First-principles data

Within r2SCAN+SOC, the (110) surface of TiNb2Ru3 (P4/mmm) (6.4 Å film) is found to have a DOS within ~0.2 eV of EF of 0.756 states/eV per atom.

Within optPBE-vdW, FeMoTi2 (P4/mmm) is found to have a DOS within ~0.2 eV of EF of 0.790 states/eV per atom and a mean Fermi velocity ⟨vF⟩ of 4.460 10⁵ m/s.

Within DFT-LDA, Hf2TiNi2 (Immm) is found to have a DOS within ~0.2 eV of EF of 1.063 states/eV per atom.

O4TiV(100) surface (I4_1md) (9.7 Å thick layer) was studied in DFT (PBEsol), where its DOS within ~0.2 eV of EF equals 0.268 states/eV per atom, its DOS spin polarization near EF equals 94.49 % and its max. atomic spin moment ms equals 1.322 μB.